When tetragonal Sn2CuIrHf2 (P-4m2, No. 115) is calculated with r²SCAN, the net spin moment is 0.00 μB per atom.

When hexagonal MoKAs (P63/m, No. 176) is calculated with r²SCAN, the net spin moment is 0.00 μB per atom.